[r2SCAN ΔSCF on r2SCAN+rVV10 geometries] surface-hydroxylated (0001) α-Al2O3 (areal density of bridging OH = 15.3 nm⁻²), Al atom (in C2H5Al; bonded to C, and to 3 O of the surface) of the adsorbed product of the step O-H* + O-AlEt2* → (O)2AlEt* + C2H6 (earlier: AlEt3 monomer binds at O-H and loses Et as C2H6), 0.73 nm⁻² coverage (remark: not checked against measurements; the product may have lower forms): initial-state part of the Al 2p3/2 shift (relative to Al bonded to 3 C in gaseous AlEt3) = -1.07 eV